First-principles data

amorphous InGaZnO4, O atom (bonded to 1 In, 1 Ga and 2 Zn; 2.92 Å from the defect) at an O vacancy (charge 0; the missing O was bonded to 2 In and 2 Ga; nearest metals In at 1.6 Å, Ga at 2.0 Å, Ga at 2.4 Å, In at 2.6 Å and Zn at 2.9 Å); LAK on r2SCAN geometries (remark: such values missed their lab check; a learned potential made the glass); C_Q(¹⁷O) -1.54 MHz